DFT results

Task: estimate the RPBE//rev-vdW-DF2 result for an adlayer of CH3O on Al-terminated γ-TiAl(110) (lateral cell area: 1.37 nm²) (remark: not checked against measurements; the surface itself rearranges; may be far too high, as forms that rebuild the surface were set aside).
Answer: coverage-dependent average formation energy per adsorbate, θ = 12.4 nm⁻², relative to CH4, H2O and H2 in the gas phase 1.24 eV

Q: What does rev-vdW-DF2 give for Si in place of one Al atom 2.2 Å below the Al/Rh-terminated RhAl(110) surface?
A: The vertical offset of Si above the highest atoms of the clean substrate is -2.17 Å, the off-site displacement of Si is 0.01 Å, the shortest Si–Rh distance is 2.41 Å, the Bader net atomic charge Q(Si) is 0.84 e and the maximum displacement of the host atoms is 0.07 Å.

Q: What does PBEsol on rescaled r2SCAN geometries give for a free-standing 4.05 nm thick (110) film of Cu [Fm-3m] (32 atomic layers) (remark: this method missed its lab check on elements' work functions)?
A: The work function is 4.47 eV.

Q: What does r2SCAN give for an O atom (bonded to 2 In and 1 Ga; 3.33 Å from the defect) at an O vacancy (charge 0; the missing O was bonded to 2 In and 1 Ga; nearest metals Ga at 1.5 Å, In at 1.7 Å, In at 2.7 Å, Ga at 3.1 Å and Ga at 3.2 Å) in amorphous In-Ga oxide (In:Ga = 1:1) (remark: not checked against measurements; a learned potential made the glass; with the core hole its sign may differ)?
A: The initial-state ΔBE(O 1s) vs. the O mean in the defect-free film is -0.40 eV and the initial-state contribution to the O 1s binding energy shift, referenced to the same atom with no defect present is -0.10 eV.

Task: estimate the LAK on r2SCAN geometries result for a Zn atom (bonded to 4 O at 1.91 to 2.06 Å) in a-Ga-Zn-O (cation ratio Ga:Zn = 5:1) (pristine structure from quench run 2) (remark: such values missed their lab check; a learned potential made the glass).
Answer: ⁶⁷Zn quadrupolar coupling constant C_Q -24.8 MHz

Task: estimate the r2SCAN result for an In atom (bonded to 5 O; to 6 O without the defect; 3.14 Å from the defect) at interstitial H (charge -1; as a hydroxyl; nearest metals In at 2.4 Å, In at 2.6 Å, In at 2.6 Å, In at 2.9 Å and In at 3.0 Å) in a-In-Zn-O (cation ratio In:Zn = 5:1) (remark: such values missed their lab check, which had only other elements; a learned potential made the glass; it may ionize in a larger cell; metals trap two of the electrons, and in HSE06 such forms are almost never as stable as charge +1; includes a lasting rearrangement of the glass).
Answer: ¹¹⁵In nuclear quadrupole coupling constant (C_Q) 299 MHz and quadrupolar asymmetry parameter η_Q 0.22

Q: What does r2SCAN give for hexagonal YAgPb [No. 189] (relaxed using the r2SCAN functional)?
A: The product of bulk resistivity and electron mean free path for current along a, with constant mean free path is 160 ×10⁻¹⁶ Ω m², the ρ₀λ product along c (constant mean free path approximation) is 68.1 ×10⁻¹⁶ Ω m² and the product of bulk resistivity and electron mean free path ρ_0λ (constant λ, conductivity averaged over directions) is 111 ×10⁻¹⁶ Ω m².

Q: What does PBE0-D3(BJ)//ωB97X-D3(BJ) give for the gas-phase dissociative ionization e⁻ + SiCl(NMe2)2 → Si(NMe2)2 + Cl⁺ + 2 e⁻ (remark: not checked against measurements)?
A: The minimum energy thermochemically required for the reaction at 0 K is 16.03 eV.

Q: What does rev-vdW-DF2 give for atomic oxygen occupying a subsurface interstice of aluminum/nickel-terminated NiAl(110) (O adlayer at 10.0 at./nm² (7 at./cell), most weakly held atom buried at its energetically preferred site 2.15–4.3 Å down, rest of the layer still on the surface)?
A: The vertical offset of O above the highest atoms of the clean substrate is -2.40 Å, the shortest O–Al distance is 1.86 Å, the shortest O–Ni distance is 2.01 Å, the d(O–O) to the nearest other atom of the adlayer is 3.97 Å and the Bader net atomic charge Q(O) is -1.61 e.

Q: What does r2SCAN+rVV10//rev-vdW-DF2 give for the reaction CCHCHCHCH(C)O* + O* → CCHCCHCH(C)O* + OH* on Ru(10-15) (remark: the same calculation in rev-vdW-DF2 missed its lab check; a much lower path may exist)?
A: The activation energy relative to the separately adsorbed reactants is 2.18 eV.

Q: What does DD-RSH-CAM give for a Sn atom occupying a Sc lattice site in cubic Sc2O3 [No. 206] (substitutional site 8a, coordination number 6 with O ligands, mean bond length at the site 2.12 Å) (remark: the host's gap may be too wide; this method missed its lab check)?
A: The (+1/-1) defect level above the top of the valence band is 5.41 eV and the (+1/-1) defect level below the bottom of the conduction band is 1.87 eV.

Q: What does transition-state theory on r2SCAN+rVV10 give for the reaction Ru(EtCp)* + H2 → RuH(EtCp)* + H* (with that H on an atom that held the fragment) on amorphous Ta2O5 slab with a surface OH density of 4.7 nm⁻² after a single ligand exchange between Ru(EtCp)2 and O-H* giving O-Ru(EtCp)* and HEtCp (1.27 nm² slab cell, gas phase at 10 Pa) (remark: not checked against measurements; one patch of a glass that a learned potential made; the adsorbed molecule has a nearly broken bond; the product can fall back, so it assumes a further step that takes 1 s; the slab has a lower form)?
A: The log10(net TOF / s⁻¹) at 150 °C, without competing reactions is -14.1, the log10(net TOF / s⁻¹) at 250 °C, without competing reactions is -13.5, the log10(net TOF / s⁻¹) at 350 °C, without competing reactions is -13.0 and the log10(net TOF / s⁻¹) at 450 °C, without competing reactions is -12.7.

Task: estimate the r2SCAN+rVV10 result for the reaction Si-N + H2 → Si-H + H-N of one molecule with one Si-N bond in amorphous SiOCN with 11 at.% H (Si40O40N18C10H14 model) (at one 1.71 Å bond picked as typical, with the attacked Si bonded to 1 O and 3 N, and the leaving N to 3 Si at angles of 117° and 135° to the bond, before the molecule comes) (remark: the glass is a bond-switching model).
Answer: q_Bader(attacked Si) 3.14 e and leaving N Bader charge -2.34 e

Task: estimate the r2SCAN ΔSCF result for an In atom (with a share of the trapped electrons; neighbours O at 2.08, 2.12 and 2.22 Å; nearest metal In at 2.79 Å; 1.71 Å from the defect) at an O vacancy (charge 0; the missing O was bonded to 3 In and 1 Ga; nearest metals In at 1.7 Å, In at 2.0 Å, Ga at 2.2 Å, In at 2.7 Å and Ga at 3.3 Å) in a-In-Ga-O (cation ratio In:Ga = 2:1) (remark: not checked against measurements; a learned potential made the glass; includes a lasting rearrangement of the glass).
Answer: In 3d core-level shift (CLS) from the mean In binding energy in the pristine film -0.12 eV

Q: What does r2SCAN ΔSCF on r2SCAN+rVV10 geometries give for a Si atom (bonded to O and 3 C) of intact adsorbed SiMe3(OEt) on clean (100) surface of TiN (coverage 0.86 × 10¹⁴ cm⁻²) (remark: not checked against measurements; the hole is probably overscreened in this small cell)?
A: The core-level Si 2p3/2 binding-energy shift (relative to Si bonded to O and 3 C in gaseous SiMe3(OEt), after adding the adsorbate-free surface's work function) is -0.61 eV and the final-state (screening) part of the Si 2p3/2 shift (relative to Si bonded to O and 3 C in gaseous SiMe3(OEt), after adding the adsorbate-free surface's work function) is -1.64 eV.

Q: What does RPBE give for a regular Ge-O bond near the interface of GeO2 on Ge(001) (1.4 Å into the amorphous GeO2 from interface 1, total charge 0, reaction: Ge-O + HF → Ge-F + H-O) (remark: one path at one site in one model; may include a change elsewhere in the stack; the bonds that change differ from those named; the reactants have a lower arrangement; not checked against measurements)?
A: The E_IS relative to neutral site + HF(g) is 0.21 eV.

Task: estimate the HSE06 result for polar orthorhombic (Pca21) ZrO2 with Si on 6.25% of the cation sites (zero external stress, random alloy modelled by one Zr30Si2O64 SQS) (remark: not checked against measurements; the polar phase is strongly distorted; uncertain, as one strain is very soft).
Answer: Hill bulk modulus, B_H 158 GPa and polycrystalline shear modulus in the Hill approximation 47 GPa

Task: estimate the LAK result for tetragonal Nb5Cu4Si4 [No. 87] (relaxed using the r2SCAN functional).
Answer: Sharvin conductance per unit area through the (001) plane 0.299 ×10¹⁵ S/m², Sharvin conductance per unit area through the (100) plane 0.246 ×10¹⁵ S/m², Sharvin conductance per unit area through the (110) plane 0.250 ×10¹⁵ S/m², Sharvin conductance per unit area through the (101) plane 0.294 ×10¹⁵ S/m² and Sharvin conductance per unit area through the (111) plane 0.289 ×10¹⁵ S/m²

Q: What does ωB97M-V//ωB97X-D3(BJ) give for the unimolecular decomposition TaOF2⁻ → O⁻ + TaF2 in vacuum (remark: not checked against measurements; a ground state's spin is unsure)?
A: The dissociation energy at 0 K is 8.31 eV.

Q: What does ωB97M-V/SMD//B3LYP-D4 give for aqueous germanium–germanium bond oxidation in the Ge(GeH3)2F–GeH3 cluster model of Ge with HO2⁻ as the oxidant (extra explicit H2O: 3, etchant: 1 mol/L, reaction type: multistep oxidation) (remark: this method missed its lab check; ωB97M-V's barriers for Ge and SiGe are far above those from measured etch rates)?
A: The Gibbs free energy barrier at 25 °C (largest rise from the reactants or any preceding minimum) is 85.7 kJ/mol, the log10 of the pseudo-first-order Eyring rate constant per bond in s⁻¹ at 25 °C and 1 mol/L etchant is -2.2 and the log k_2 (Eyring, per bond, k_2 in M⁻¹ s⁻¹, 25 °C, infinite dilution) is -0.6.

Q: What does r2SCAN+rVV10 give for perovskite CaTiO3:Sc,Nb (1 Sc_Ti + 1 Nb_Ti per 8 f.u.) (lowest-energy config. found, stress σ = 0, s.g. P1) (remark: not checked against measurements)?
A: The calculated E_gap is 2.7 eV.

Task: estimate the LAK on r2SCAN geometries result for an O atom (bonded to 4 In; 2.22 Å from the defect) at interstitial H (charge +1; as a hydroxyl; nearest metals In at 2.6 Å, Zn at 2.6 Å, In at 2.6 Å, In at 2.6 Å and In at 2.7 Å) in amorphous InGaZnO_x (In/Ga/Zn molar ratio 5/1/3) (remark: such values missed their lab check; a learned potential made the glass).
Answer: C_Q (e²qQ/h) of ¹⁷O 2.30 MHz

Task: estimate the r2SCAN result for the H–Ga complex (H_i–Ga_Ge) in Ge (at the measured lattice, charge 0, atom: Ge with 1 H at 1.58 Å and 3 Ge at 2.43 Å, 1.6 Å from the defect).
Answer: net Bader charge on Ge in the ground state 0.23 e and Bader charge difference Δq of Ge (defective minus pristine crystal) 0.23 e

Q: What does r2SCAN with semicore states give for an In atom (bonded to 5 O at 2.10 to 2.18 Å) in a-In-Ga-O (cation ratio In:Ga = 3:1) (pristine structure from quench run 4) (remark: such values missed their lab check, which had only other elements; a learned potential made the glass)?
A: The ¹¹⁵In nuclear quadrupole coupling constant (C_Q) is 163 MHz.

Task: estimate the ωB97M-V//ωB97X-D3(BJ) result for gaseous MoCpMe (name: (cyclopentadienyl)(methyl)molybdenum).
Answer: electronic energy of the S = 2 state relative to the S = 1 state 0.32 eV

Q: What does PBE0-D3(BJ) on r2SCAN+rVV10 geometries give for one Kr atom in Si27C18O45H54 supercell representing low-k OSG (SiCOH) with 2 terminal methyls per 3 Si (most favorable site in one cell, center to nearest glass atom 3.06 Å before insertion, shortest contact after insertion 3.27 Å for Kr–H) (remark: not checked against measurements; the glass is a bond-switching model)?
A: The solution energy (relative to the free gas, negative if bound) is -0.24 eV.

Task: estimate the HISS result for a-In-Ga-Zn-O (In:Ga:Zn = 3:2:1) containing an O_i defect (at a site where it rests at charge 0 as a peroxide ion, with O bonded to In at 2.11 Å, In at 2.34 Å, In at 2.56 Å, and O bonded to In at 2.17 Å, In at 2.26 Å, In at 2.31 Å, Fermi level at the conduction band minimum, against ½O2) (remark: a learned potential made the glass; not checked against measurements, and a related check on crystals missed; one site in one model; includes a lasting rearrangement of the glass).
Answer: charged-state formation energy (q = -2) -1.76 eV

Task: estimate the r2SCAN result for interstitial O at the asymmetric 35.4° grain boundary (1 -4 1)/(-11 -4 5) (Σ27) in bcc W (site ranked 1 of 88 from the most stable by a learned potential, 0.78 solute atoms per nm²).
Answer: d_min(O-W) 1.98 Å, Q_Bader of solute O -1.29 e and Voronoi volume of the O solute 12.0 Å³

Task: estimate the r2SCAN+rVV10 on rev-vdW-DF2 geometries result for an ordered monolayer of the aminosilane C16H34F3NSi (O-H* + R-SiMe2(NMe2) → O-SiMe2R* + HNMe2, R = 12,12,12-trifluorododecyl) on (0001) face of α-quartz (SiO2) carrying 9.7 geminal silanol groups per square nanometre (2-molecule cell, 1.95 molecules/nm²) (remark: not checked against measurements).
Answer: reaction energy per molecule relative to the uncoated surface and gas-phase molecules (negative = favorable) -1.35 eV

Q: What does CCSD(T)//ωB97X-D3(BJ) give for gaseous BHBr (name: bromohydridoboron) (remark: not checked against measurements)?
A: The IE_v is 8.49 eV, the electron affinity (adiabatic) is 0.95 eV and the anion VDE is 1.61 eV.

Q: What does LAK on r2SCAN geometries give for an O atom (bonded to 2 In and 2 Zn; 2.96 Å from the defect) at interstitial H (charge -1; as a hydroxyl; nearest metals Zn at 2.3 Å, Zn at 2.5 Å, Zn at 2.6 Å, In at 2.7 Å and Zn at 3.0 Å) in a-In-Zn-O (cation ratio In:Zn = 1:3) (remark: such values missed their lab check; a learned potential made the glass; it may ionize in a larger cell; metals trap two of the electrons, and in HSE06 such forms are almost never as stable as charge +1)?
A: The C_Q (e²qQ/h) of ¹⁷O is 1.33 MHz.

Task: estimate the binary-encounter-Bethe (BEB) theory on Hartree-Fock orbitals with an ωB97M-V threshold result for gaseous ZnH(OEt) (name: ethoxohydridozinc) (remark: not checked against measurements).
Answer: total electron-impact ionization cross section Q_ion(10 eV) 0.0509 Å², total electron-impact ionization cross section Q_ion(12 eV) 0.321 Å², total electron-impact ionization cross section Q_ion(15 eV) 1.17 Å², total electron-impact ionization cross section Q_ion(20 eV) 3.16 Å², total electron-impact ionization cross section Q_ion(30 eV) 6.24 Å² and total electron-impact ionization cross section Q_ion(50 eV) 9.06 Å²